LiLa2RuO6 [P21/c] was studied in DFT (PBE) (remark: not the ground state), where its magnetic moment per atom equals 0.30 μ_B/atom.
Within HSE06@PBE, the (110) surface of C [Fd-3m] (10.1 Å film, hydrogen-capped) is found to have an ionization energy of 3.65 eV.
Within DFT (LDA), a neutral S antisite on the Se site in W2S3Se [P3m1, no. 156] (24-atom cell, from the pure elements) (remark: doubtful: it includes the strain energy of another functional's geometry) is found to have a ΔEf of -0.89 eV.
Within HSE06@PBE, the (1 1 0) facet of zinc-blende SiGe [F-43m, no. 216] (3.9 Å film, hydrogen-capped) is found to have an ionization energy of 5.37 eV.
A neutral N interstitial in LiC6 [P6/mmm] (42-atom cell) was studied in DFT (PBE) (remark: doubtful), where its density of electronic states g(E) within roughly 0.4 eV on either side of the Fermi level equals 0.176 states/eV per atom.
Within DFT (PBE), the neutral H interstitial in Sn2GeSiO8 [Cmmm, no. 65] (24-atom cell, from the pure elements) (remark: doubtful: it includes the strain energy of another functional's geometry) is found to have a ΔEf of 1.30 eV.
BiSc2SbSe2Te4 [Pm] was studied in SevenNet-0 (machine-learned potential), where its mean atomic volume equals 33.6 Å3/atom.
Sn2GeTe3 [C2/m, no. 12] was studied in DFT (r2SCAN), where its cell parameter a equals 7.629 angstrom, its b-axis length equals 4.405 angstrom, its cell length c equals 10.83 angstrom, its mass per unit volume equals 6.322 g/cm3, its average nearest-neighbor distance ⟨dNN⟩ equals 3.096 angstrom and its mean separation ⟨d⟩ between germanium and its 6 closest neighbors equals 3.029 angstrom.
Within DFT (PBE), a Pb dopant on an Al site in Sr2AlTaO6 [C2/m, no. 12] (1 in 4) (remark: doubtful) is found to have a total spin magnetic moment of the cell of 0.110 μ_B and a largest on-site spin moment of 0.068 μ_B.
The (0 0 1) facet of ScGe [Cmcm, no. 63] (9.3 Å film) was studied in DFT (LDA), where its calculated band gap equals 0.00 eV.
Within DFT (PBE), the (1 0 0) facet of ferroelectric orthorhombic ZrO2 (10.5 Å film) is found to have a calculated band gap of 3.59 eV. As measured, bulk ZrO2 (phase not stated) has a band gap of 5.8 eV (indirect).
A 2D sheet of In4AlGaSe6 was studied in PBE+D3 (remark: doubtful), where its ionization energy equals 5.85 eV.